Simulation summary

Q: What does r²SCAN give for UAu2Al2 (space group Cmme) (remark: not the ground state)?
A: The net spin moment is 0.6 μ_B/atom.